formula	symmetry	functional	ΔE_f [eV/atom]
Ce₂CmO₆	P-3m1	r2SCAN	-3.48
Hf2Ir2Sn	P4/mbm	r2SCAN	-0.84
BaBiS₃	P2₁2₁2₁	r2SCAN+rVV10	-1.27
Zr₂CuAl₂	C2/m	r2SCAN	-0.46
SrLa₂As₃	P-3m1	r2SCAN+rVV10	-1.55
Ba₂Au₂Zn₁₅	R-3m	r2SCAN	-0.21
CsAuUS₃	Cmcm	r2SCAN+rVV10	-1.38
Y3GeTe2	P-3m1	r2SCAN+rVV10	-1.49
Y₃CrB₇	Cmcm	r2SCAN	-0.64
ordered SrSn₁.₅Ge₀.₅	Imm2	r2SCAN	-0.48
CrCoB	Pnma	r2SCAN	-0.22
La2Pt3Sn5	Cmc21	r2SCAN	-0.87